| formula | space group | case | theory | remark | result |
|---|---|---|---|---|---|
| IGZO | P2/m | Zn-H pair (Zn_Ga–H_i), ordered cation arrangement, net magnetization 1 μB (q = +1), 0 μB (q = 0) | DD-r²SCAN | such values missed their lab check | effective vibrational quantum ħΩ at charge +1 along the generalized coordinate Q between charge states +1 and 0 25 meV; ΔE_rel at q = 0, initial geometry q = +1 1.28 eV; Huang–Rhys factor in charge state 0, starting from the geometry of charge state +1 38; effective vibrational quantum ħΩ at charge 0 along the generalized coordinate Q between charge states +1 and 0 30 meV; spectral width of the emission at T = 0 K (e⁻ capture, initial q = +1) 0.51 eV |
| amorphous GaZnO_x (Ga/Zn = 1/2) | - | O atom (neighbours Ga at 1.86 Å (which has 3 O), Zn at 1.92 Å (4 O), Zn at 2.01 Å (5 O), Zn at 2.07 Å (4 O); 2.94 Å from the defect) at an O vacancy (charge +1; the missing O was bonded to 1 Ga and 2 Zn; nearest metals Ga at 1.9 Å, Zn at 2.2 Å, Zn at 2.3 Å, Zn at 3.3 Å and Zn at 3.4 Å) | r2SCAN | not checked against measurements; a learned potential made the glass; this form is never the stable one in HSE06 | ¹⁷O isotropic hfcc -53.4 MHz; principal ¹⁷O hyperfine coupling constant of smallest magnitude -44.6 MHz; intermediate-magnitude ¹⁷O A-tensor principal component -44.7 MHz; largest-magnitude principal component of the oxygen-17 hyperfine interaction -71.0 MHz |
| amorphous GaZnO_x (Ga/Zn = 1/5) | - | O atom (bonded to 1 Ga and 3 Zn; 3.00 Å from the defect) at interstitial H (charge -1; as H on metal; nearest metals Zn at 1.6 Å, Zn at 1.8 Å, Zn at 1.9 Å, Zn at 3.3 Å and Zn at 3.4 Å) | r2SCAN | such values missed their lab check; a learned potential made the glass; usually not the lowest form at this charge | electric quadrupole coupling constant C_Q of the O-17 nucleus -2.84 MHz; η (EFG) 0.28 |
| vapor-phase conversion of MoCl4 and SiH2Cl2 into MoHCl3 and SiHCl3 by exchange of ligands | - | - | transition-state theory with Eckart tunneling on r²SCAN-D4//ωB97X-D3(BJ) (ωB97X-V for some structures) | not checked against measurements | decadic logarithm of the reaction rate constant in cm³ per molecule per second at 100 °C in the high-pressure limit -27.2; decadic logarithm of the reaction rate constant in cm³ per molecule per second at 200 °C in the high-pressure limit -24.6; decadic logarithm of the reaction rate constant in cm³ per molecule per second at 300 °C in the high-pressure limit -22.8; decadic logarithm of the reaction rate constant in cm³ per molecule per second at 400 °C in the high-pressure limit -21.6 |
| clean (100)-oriented TiN surface | - | reaction [C4H4N]* + MoO2Cl2 → Cl* + [C4H4N]MoO2Cl* at a full inhibitor layer of pyrrole (bound by pyrrole → C4H4N* + ½ H2; 3.9 per nm²), lateral cell area 1.78 nm², under 10 Pa of gas | transition-state theory on optB88-vdW//r²SCAN+rVV10 | not checked against measurements; its electronic state is in doubt; other bonds change too; the product can fall back, so it assumes a further step that takes 1 s; with estimated vibrations | log10 of the net rate per site in s⁻¹ at 250 °C, ignoring competing reactions -2.3; log10 of the net rate per site in s⁻¹ at 400 °C, ignoring competing reactions -2.6; log10 of the net rate per site in s⁻¹ at 550 °C, ignoring competing reactions -4.8 |
| NH adsorbed on Ru(0001) precovered with 1 ML H in fcc hollows | - | coverage 0.99 per nm², reacted: NH2 (with H from the surface, on Ru) | RPBE | not checked against measurements; other products may be lower | reactive adsorption energy E_ads vs. gas-phase adsorbate (more negative = stronger binding) -3.81 eV |
| polar orthorhombic (Pca21) HfO2 with Sc on 6.25% of the cation sites and compensating vacancies on 1.56% of the O sites | - | stress-free, one quasi-random Hf30Sc2O63 cell, lowest unconstrained path found for polarization reversal in 32 formula units | LDA | not checked against measurements | energy barrier for polarization reversal 50.9 meV per formula unit |
| alpha-quartz silica | - | N-Cu pair (N_O–Cu_i), charge +2, spin 1, about C1 symmetry, nucleus: N with 2 Si at 1.76 to 1.77 Å and 1 Cu at 1.85 Å, part of the defect and with the most spin | r²SCAN on HSE06 geometries | - | ¹⁴N nuclear quadrupole coupling constant 3.89 MHz; site spin magnetisation (Voronoi-cell integration) 0.911 electrons |
| Pt(MeCp)Me3 adsorbed on bare Si(100), with buckled dimers (p(2×2)) | - | coverage 0.85 per nm², reacted: split into PtC8H13 (on Si) and CH3 (on Si), 4 Pt-C bonds opened | HSE06-D3//r²SCAN+rVV10 | the same calculation in r2SCAN+rVV10 missed its lab check; other products may be lower | reactive adsorption energy E_ads vs. gas-phase adsorbate (more negative = stronger binding) -4.42 eV |
| amorphous SiC:H dielectric whose H atomic fraction is 42% (represented by Si40C44H60) | - | reaction Si-H + HF → Si-F + H2 of one molecule with one Si-H bond, avg. over 3 typical bond sites | r²SCAN+rVV10 | barely checked against measurements; the glass is a bond-switching model; probably about 0.2 eV too low, to judge by coupled cluster on molecules | ΔE‡ (relative to the separated gas molecule and glass) 1.31 eV; energy barrier relative to the most stable pre-reaction complex at the bond 1.70 eV |
| GaAs | F-43m | (110) surface, 18.0 Å slab, relaxed in the 1×1 cell, cut between atomic planes 2.00 Å apart, with Ga and As outermost on both sides | r2SCAN | on a k-mesh that may miss the band edges | computed electronic gap of the slab including its surface bands 1.16 eV |
| AlN with 41.7% cation-site Cr doping in the layered-hexagonal (h-BN-type) phase, layers held planar | - | relaxed lattice parameters and positions (zero stress), one Al28Cr20N48 SQS, no configurational averaging | r²SCAN+rVV10 | an electronic state is unsure | cell volume divided by the number of cation sites 20.20 Å3; axial ratio c/a 1.227; N↑ − N↓ spin moment per cell, starting from parallel spins 60 Bohr magnetons |
| appearance of H⁺ from gaseous H2NO under electron impact (co-products: HNO + 2 e⁻) | - | - | B2GP-PLYP-D3(BJ)//ωB97X-D3(BJ) | not checked against measurements | 0 K thermochemical threshold energy 16.31 eV |
| amorphous Si3N4 with 4.3 NH2 and 4.3 NH per nm² | - | Sn atom (bonded to 4 N, and to N of the surface) of intact adsorbed Sn(NMe2)4, coverage 0.86 per nm² | r²SCAN on r²SCAN+rVV10 geometries | one small patch, and a learned potential made the glass; the surface is metastable, as it has a lower form; partly dissociated, with a bond stretched by over 18%; a bond of the surface opens; less sure, as electrons probably drifted into a level that the hole pulls down | Bader charge on Sn in the core-hole state, including the charge of the hole 2.26 e; increase in the adsorbate's Bader electron population with the core hole (an overestimate of the charge transfer) 0.22 |
| TeOBr2⁻(g) → TeBr2(g) + O⁻(g) | - | - | ωB97M-V//ωB97X-D3(BJ) | not checked against measurements | fragmentation energy at 0 K 4.80 eV |
| ditungsten carbide | P-31m | diffusion of interstitial H, quantum tunneling not included, direction of highest diffusivity, lying in the (001) plane, H2 pressure of 1 bar, extrapolated from the dilute limit neglecting compound formation | RPBE + harmonic transition-state theory on rescaled r²SCAN geometries and vibrations | not checked against measurements; reaching this path from the most stable site may cost more | log10 P (permeability in atoms/m/s, T = 100 °C) 3.7; log10 P (permeability in atoms/m/s, T = 400 °C) 10.4; log10 P (permeability in atoms/m/s, T = 800 °C) 13.6 |
| gaseous Pt(MeCp) | - | name: (methylcyclopentadienyl)platinum | ωB97M-V//ωB97X-D3(BJ) | - | contribution of platinum 6s atomic orbitals to the molecular orbital holding the excess electron in the rearranged anion 48 %; contribution of platinum 5d atomic orbitals to the molecular orbital holding the excess electron in the rearranged anion 39 %; contribution of carbon 2p atomic orbitals to the molecular orbital holding the excess electron in the rearranged anion 12 %; RMS radius of the excess-electron orbital in the rearranged anion 1.8 Å |
| hydrogen interstitial defect in amorphous In-Ga-Zn oxide of metal composition In:Ga:Zn = 3:2:1 | - | 174-atom model no. 2, E_F = E_CBM, chemical potential from ½H2 | HISS | a learned potential made the glass; the activation energy is too high, to judge by measurements | formation plus migration energy for long-range diffusion, from the lowest-energy site, charge state +1 0.22 eV |
| a-Ga2O3 | - | O atom (bonded to 3 Ga; 3.43 Å from the defect) at an O vacancy (charge +2; the missing O was bonded to 3 Ga; nearest metals Ga at 2.4 Å, Ga at 2.4 Å, Ga at 3.0 Å, Ga at 3.2 Å and Ga at 3.5 Å) | r2SCAN | such values missed their lab check; a learned potential made the glass; includes a lasting rearrangement of the glass | electric quadrupole coupling constant C_Q of the O-17 nucleus 6.05 MHz; η (EFG) 0.47 |
| OH-terminated amorphous HfO2 (6.7 OH nm⁻²) | - | reaction O-H* + MoOF4 → O-MoF4(OH)*, lateral cell area: 1.19 nm² | HSE06-D3(BJ)//r²SCAN+rVV10 | r2SCAN+rVV10 missed its lab check on barriers; a higher saddle may lie on the way; one patch of a glass that a learned potential made; other bonds change too; the saddle may be that of another motion | ΔE_TS (vs. separated reactants) -0.91 eV |
| zinc-blende aluminum arsenide | F-43m | substitutional Mo impurity at the Al site (Mo_Al), charge state +1, 2 unpaired electrons, free-carrier scattering neglected, defect concentration 1 × 10²⁰ cm⁻³ | r²SCAN + T-matrix and Boltzmann transport | this method missed its lab check on dopants that give free carriers; the defect's scattering is probably a little low; leaves out scattering by the defect's spin or reorientation | k_L (T = 300 K, boundary scattering length 20 nm) 7.28 W m-1 K-1; k_L (T = 300 K, boundary scattering length 100 nm) 15.5 W m-1 K-1; k_L (T = 300 K, boundary scattering length 1000 nm) 27.6 W m-1 K-1 |
| α-aluminum oxide | - | interstitial Au (Au_i), charge +1, atom: O with 3 Al at 1.77 to 1.87 Å, 1 Au at 2.03 Å and 1 O at 2.29 Å, 2.0 Å from the defect | r²SCAN ΔSCF | such values missed their lab check | binding-energy shift of the O 1s photoemission peak from its position in the defect-free material -0.43 eV; O 1s BE shift due to initial-state effects, relative to the perfect lattice -0.12 eV; screening contribution to the O 1s binding-energy shift with respect to the pristine crystal -0.31 eV |
| gas-phase dissociative electron attachment e⁻ + ZnMe(iPr) → ZnMe + iPr⁻ | - | - | PBE0-D3(BJ)//ωB97X-D3(BJ) | not checked against measurements | 0 K thermochemical threshold energy 2.90 eV |
| intermetallic AuGa | Pnma | DFT-r2SCAN optimised structure, b_0 < a_0 < c_0 | HSE06 + Boltzmann transport with a constant mean free path | the same calculation in r2SCAN missed its lab check; so anisotropic that a polycrystal's value can lie far from the mean | apparent charge-carrier density from the modulus of the mean Hall constant at 295 K 12.4 ×10²² cm⁻³; Hall mobility per nm of mean free path at 295 K 0.376 cm²/(V s) |